First-principles data

Formula; Space group; System; Functional; Calculated band-gap energy [eV]
Al1 As1 Ga2 Se3; Cm, #8; -; DFT-HSE06; 1.25
ordered ZnS₀.₇₅Se₀.₂₅; P4̄m2, #115; P = 8 GPa; DFT-PBEsol; 2.14
AgCuAl2Te4; I-4; +3% biaxial strain in the (100) plane, other dimensions held; evGW0@r²SCAN; 1.77
TaRhCu₂ intermetallic; I4/mmm, #139; -; vdW-DF; 0.00
YZr₃ intermetallic; P4/mmm, #123; -; AM05; 0.00
ordered In₀.₅Al₀.₅Sb; P4̄m2, #115; +0.8% biaxial strain parallel to (001); LDA (VWN); 0.23
Ti₂NbRh₃ intermetallic; P4/mmm, #123; -; DFT-HSE06; 0.00
O6 Sb1 Te1 Tl1; P312, #149; +2% biaxial strain parallel to (0001); HSEsol; 2.44
Cl1 Se3 Tl1; R3m, #160; -; DFT-HSE06; 1.93
Cd3 S1 Te4 Zn2; Cm, #8; -3.6% biaxial strain parallel to (010); DFT (LDA); 0.60
Bi1 F1 K2 O3; I4mm, #107; in the unit cell of K₂NbO₃F; DFT-HSE06; 1.56
BaPd2P2; P4/mmm; -; DFT-HSE06; 0.00